With rigid-ion Morse (force field), we obtain for cubic BTO a ΔE (vs. P4mm phase) of 0.00 meV/atom.
Calculations on STO (space group Amm2) with PBE yield a ΔE (vs. P4mm phase) of -0.26 meV/atom.
With PBEsol, we obtain for cubic PbTiO3 (space group Pm-3m) (started as Pm-3m) (remark: doubtful: it includes the strain energy of another functional's geometry) a ΔE (vs. P4mm phase) of 12.45 meV/atom.
With optB88-vdW, we obtain for FeNi (space group Pm$\bar{3}$m) (remark: doubtful: it includes the strain energy of another functional's geometry) a ΔE (vs. P4mm phase) of 124.2 meV/atom.